Simulation summary

compound; symmetry; system; theory; remark; average distance from the dopant site to its 4 nearest neighbors [angstrom]
tetragonal Ga2GeMgN4; No. 121; S atom occupying a N lattice site, x_S = 12.5%; r2SCAN; doubtful: the cells may differ in a second way, such as a distortion that only some of them made, so their differences needn't come from the stated change; 2.334
corundum-type Ga2O3; -; Ge atom occupying an O lattice site, substitution level 1/24; r2SCAN; doubtful: a label or description may not fit the structure that was computed; 2.205